{"formula": "gas-phase reaction GeMe → Ge + Me", "xc": "a collision-limit estimate on ωB97M-V//PBE0-D3(BJ)", "remark": "not checked against measurements", "log10(k∞,max/s⁻¹) at 200 °C": -12.1, "log10(k∞,max/s⁻¹) at 300 °C": -7.3, "log10(k∞,max/s⁻¹) at 400 °C": -3.8}
{"formula": "gas-phase reaction AuMe3(NMe3) → AuMe3 + NMe3", "xc": "a collision-limit estimate on PBE0-D3(BJ)", "remark": "not checked against measurements", "log10(k∞,max/s⁻¹) at 200 °C": 6.7, "log10(k∞,max/s⁻¹) at 300 °C": 8.7, "log10(k∞,max/s⁻¹) at 400 °C": 10.2}
{"formula": "gas-phase reaction SiH3(NSi2H6) → SiH3 + NSi2H6", "case": "NSi2H6: disilylamido", "xc": "a collision-limit estimate on ωB97M-V//PBE0-D3(BJ)", "remark": "not checked against measurements", "log10(k∞,max/s⁻¹) at 200 °C": -31.3, "log10(k∞,max/s⁻¹) at 300 °C": -22.5, "log10(k∞,max/s⁻¹) at 400 °C": -16.3}
{"formula": "gas-phase reaction TiCl4(OMe2) → TiCl4 + Me2O", "xc": "a collision-limit estimate on ωB97M(2)//PBE0-D3(BJ)", "remark": "not checked against measurements; at the collision or kT/h limit", "log10(k∞,max/s⁻¹) at 200 °C": 13.0}
{"formula": "gas-phase reaction SnF4 → SnF3 + F", "xc": "a collision-limit estimate on ωB97M-V//PBE0-D3(BJ)", "remark": "not checked against measurements", "log10(k∞,max/s⁻¹) at 200 °C": -31.0, "log10(k∞,max/s⁻¹) at 300 °C": -22.5, "log10(k∞,max/s⁻¹) at 400 °C": -16.5}
{"formula": "gas-phase reaction AuMe3(PMe3) → AuMe2(PMe3) + Me", "xc": "a collision-limit estimate on r2SCAN-D4//PBE0-D3(BJ)", "remark": "not checked against measurements", "log10(k∞,max/s⁻¹) at 200 °C": -5.1, "log10(k∞,max/s⁻¹) at 300 °C": -0.9, "log10(k∞,max/s⁻¹) at 400 °C": 2.1}
{"formula": "the gas-phase reaction Be(NEt2)2 → Be(NEt2) + NEt2", "xc": "a collision-limit estimate on PBE0-D3(BJ)", "remark": "not checked against measurements", "log10(k∞,max/s⁻¹) at 200 °C": -25.9, "log10(k∞,max/s⁻¹) at 300 °C": -17.9, "log10(k∞,max/s⁻¹) at 400 °C": -12.3}
{"formula": "gas-phase reaction [AlBr3]2 → 2 AlBr3", "xc": "a collision-limit estimate on ωB97M(2)//PBE0-D3(BJ)", "remark": "not checked against measurements", "log10(k∞,max/s⁻¹) at 200 °C": 6.2, "log10(k∞,max/s⁻¹) at 300 °C": 8.4, "log10(k∞,max/s⁻¹) at 400 °C": 10.0}
{"formula": "gas-phase reaction Si(OMe)3(acac) → Si(OMe)3 + acac", "case": "acac: acetylacetonato", "xc": "a collision-limit estimate on PBE0-D3(BJ)", "remark": "not checked against measurements", "log10(k∞,max/s⁻¹) at 200 °C": -23.6, "log10(k∞,max/s⁻¹) at 300 °C": -15.7, "log10(k∞,max/s⁻¹) at 400 °C": -10.2}
{"formula": "gas-phase reaction PMe2(OSiMe3) → PMe2 + OSiMe3", "xc": "a collision-limit estimate on CCSD(T)//PBE0-D3(BJ)", "remark": "not checked against measurements", "log10(k∞,max/s⁻¹) at 200 °C": -26.8, "log10(k∞,max/s⁻¹) at 300 °C": -18.7, "log10(k∞,max/s⁻¹) at 400 °C": -13.0}
{"formula": "gas-phase reaction SbMe2(SiMe3) → SbMe2 + SiMe3", "xc": "a collision-limit estimate on PBE0-D3(BJ)", "remark": "not checked against measurements", "log10(k∞,max/s⁻¹) at 200 °C": -8.6, "log10(k∞,max/s⁻¹) at 300 °C": -3.9, "log10(k∞,max/s⁻¹) at 400 °C": -0.6}
{"formula": "gas-phase reaction ScCl3(CO) → ScCl3 + CO", "xc": "a collision-limit estimate on PBE0-D3(BJ)", "remark": "not checked against measurements", "log10(k∞,max/s⁻¹) at 200 °C": 9.6, "log10(k∞,max/s⁻¹) at 300 °C": 10.9, "log10(k∞,max/s⁻¹) at 400 °C": 11.8}
{"formula": "gas-phase reaction TiCp2Cl2 → TiCpCl2 + Cp", "xc": "a collision-limit estimate on r2SCAN-D4//PBE0-D3(BJ)", "remark": "not checked against measurements", "log10(k∞,max/s⁻¹) at 200 °C": -4.1, "log10(k∞,max/s⁻¹) at 300 °C": 0.3, "log10(k∞,max/s⁻¹) at 400 °C": 3.4}
{"formula": "gas-phase reaction HfF4 → HfF3 + F", "xc": "a collision-limit estimate on ωB97M(2)//PBE0-D3(BJ)", "remark": "not checked against measurements", "log10(k∞,max/s⁻¹) at 200 °C": -55.2, "log10(k∞,max/s⁻¹) at 300 °C": -42.6, "log10(k∞,max/s⁻¹) at 400 °C": -33.7}
{"formula": "gas-phase reaction AsH2(NHMe) → AsH2 + NHMe", "xc": "a collision-limit estimate on ωB97M-V//PBE0-D3(BJ)", "remark": "not checked against measurements", "log10(k∞,max/s⁻¹) at 200 °C": -8.5, "log10(k∞,max/s⁻¹) at 300 °C": -3.8, "log10(k∞,max/s⁻¹) at 400 °C": -0.5}
{"formula": "gas-phase reaction Y(guan)3 → Y(guan)2 + guan", "case": "guan: N,N'-diisopropyl-2-dimethylamidoguanidinato", "xc": "a collision-limit estimate on ωB97M(2)//PBE0-D3(BJ)", "remark": "not checked against measurements; the functionals disagree widely", "log10(k∞,max/s⁻¹) at 200 °C": -32.4, "log10(k∞,max/s⁻¹) at 300 °C": -22.7, "log10(k∞,max/s⁻¹) at 400 °C": -15.9}
{"formula": "gas-phase reaction InH3(PH3) → InH3 + PH3", "xc": "a collision-limit estimate on CCSD(T)//PBE0-D3(BJ)", "remark": "not checked against measurements", "log10(k∞,max/s⁻¹) at 200 °C": 11.6, "log10(k∞,max/s⁻¹) at 300 °C": 12.3, "log10(k∞,max/s⁻¹) at 400 °C": 12.7}
{"formula": "the gas-phase reaction TaCl4(NEt2) → TaCl3(NEt2) + Cl", "xc": "a collision-limit estimate on ωB97M(2)//PBE0-D3(BJ)", "remark": "not checked against measurements", "log10(k∞,max/s⁻¹) at 200 °C": -23.0, "log10(k∞,max/s⁻¹) at 300 °C": -16.0, "log10(k∞,max/s⁻¹) at 400 °C": -11.0}
{"formula": "gas-phase reaction Hf(vinyl)4 → Hf(vinyl)3 + vinyl", "xc": "a collision-limit estimate on PBE0-D3(BJ)", "remark": "not checked against measurements", "log10(k∞,max/s⁻¹) at 200 °C": -18.4, "log10(k∞,max/s⁻¹) at 300 °C": -11.9, "log10(k∞,max/s⁻¹) at 400 °C": -7.2}
{"formula": "gas-phase reaction InCl2(Me-amd) → InCl2 + Me-amd", "case": "Me-amd: N,N'-dimethylacetamidinato", "xc": "a collision-limit estimate on ωB97M-V//PBE0-D3(BJ)", "remark": "not checked against measurements", "log10(k∞,max/s⁻¹) at 200 °C": -18.3, "log10(k∞,max/s⁻¹) at 300 °C": -11.7, "log10(k∞,max/s⁻¹) at 400 °C": -7.0}
{"formula": "gas-phase reaction HfHCl3 → HfHCl2 + Cl", "xc": "a collision-limit estimate on CCSD(T)//PBE0-D3(BJ)", "remark": "not checked against measurements", "log10(k∞,max/s⁻¹) at 200 °C": -40.2, "log10(k∞,max/s⁻¹) at 300 °C": -30.2, "log10(k∞,max/s⁻¹) at 400 °C": -23.1}
{"formula": "gas-phase reaction ScCl2(NiPr2) → ScCl2 + NiPr2", "xc": "a collision-limit estimate on CCSD(T)//PBE0-D3(BJ)", "remark": "not checked against measurements", "log10(k∞,max/s⁻¹) at 200 °C": -25.3, "log10(k∞,max/s⁻¹) at 300 °C": -17.4, "log10(k∞,max/s⁻¹) at 400 °C": -11.9}
{"formula": "gas-phase reaction TiFCl3 → TiFCl2 + Cl", "xc": "a collision-limit estimate on ωB97M(2)//PBE0-D3(BJ)", "remark": "not checked against measurements", "log10(k∞,max/s⁻¹) at 200 °C": -24.3, "log10(k∞,max/s⁻¹) at 300 °C": -17.1, "log10(k∞,max/s⁻¹) at 400 °C": -12.0}
{"formula": "gas-phase reaction SnH3(CF3) → SnH3 + CF3", "xc": "a collision-limit estimate on ωB97M(2)//PBE0-D3(BJ)", "remark": "not checked against measurements", "log10(k∞,max/s⁻¹) at 200 °C": -12.6, "log10(k∞,max/s⁻¹) at 300 °C": -7.3, "log10(k∞,max/s⁻¹) at 400 °C": -3.5}
{"formula": "gas-phase reaction [Y(SMe)3]2 → 2 Y(SMe)3", "xc": "a collision-limit estimate on r2SCAN-D4//PBE0-D3(BJ)", "remark": "not checked against measurements", "log10(k∞,max/s⁻¹) at 200 °C": -11.9, "log10(k∞,max/s⁻¹) at 300 °C": -6.4, "log10(k∞,max/s⁻¹) at 400 °C": -2.6}
{"formula": "gas-phase reaction AlCl3(thf) → AlCl3 + THF", "case": "thf: tetrahydrofuran", "xc": "a collision-limit estimate on ωB97M-V//PBE0-D3(BJ)", "remark": "not checked against measurements", "log10(k∞,max/s⁻¹) at 200 °C": 1.2, "log10(k∞,max/s⁻¹) at 300 °C": 4.2, "log10(k∞,max/s⁻¹) at 400 °C": 6.3}
{"formula": "gas-phase reaction TiCp2(NH2)2 → TiCp2(NH2) + NH2", "xc": "a collision-limit estimate on ωB97M(2)//PBE0-D3(BJ)", "remark": "not checked against measurements", "log10(k∞,max/s⁻¹) at 200 °C": -7.7, "log10(k∞,max/s⁻¹) at 300 °C": -3.2, "log10(k∞,max/s⁻¹) at 400 °C": -0.1}
{"formula": "gas-phase reaction Zr(NMe2)(OMe)3 → Zr(OMe)3 + NMe2", "xc": "a collision-limit estimate on ωB97M-V//PBE0-D3(BJ)", "remark": "not checked against measurements", "log10(k∞,max/s⁻¹) at 200 °C": -19.0, "log10(k∞,max/s⁻¹) at 300 °C": -12.3, "log10(k∞,max/s⁻¹) at 400 °C": -7.5}
{"formula": "gas-phase reaction AlMe2(OPh) → AlMe2 + OPh", "xc": "a collision-limit estimate on PBE0-D3(BJ)", "remark": "not checked against measurements", "log10(k∞,max/s⁻¹) at 200 °C": -25.9, "log10(k∞,max/s⁻¹) at 300 °C": -18.0, "log10(k∞,max/s⁻¹) at 400 °C": -12.5}
{"formula": "gas-phase reaction Mo(CO)5(NMe3) → Mo(CO)4(NMe3) + CO", "xc": "a collision-limit estimate on ωB97M(2)//PBE0-D3(BJ)", "remark": "not checked against measurements", "log10(k∞,max/s⁻¹) at 200 °C": 1.4, "log10(k∞,max/s⁻¹) at 300 °C": 4.3, "log10(k∞,max/s⁻¹) at 400 °C": 6.2}
{"formula": "the gas-phase reaction AlMe2Cl(CO) → AlMe2Cl + CO", "xc": "a collision-limit estimate on PBE0-D3(BJ)", "remark": "not checked against measurements; at the collision or kT/h limit", "log10(k∞,max/s⁻¹) at 200 °C": 13.0}
{"formula": "gas-phase reaction IrI → Ir + I", "xc": "a collision-limit estimate on CCSD(T)//PBE0-D3(BJ)", "remark": "not checked against measurements; spin-orbit coupling is treated only roughly", "log10(k∞,max/s⁻¹) at 200 °C": -11.3, "log10(k∞,max/s⁻¹) at 300 °C": -6.7, "log10(k∞,max/s⁻¹) at 400 °C": -3.5}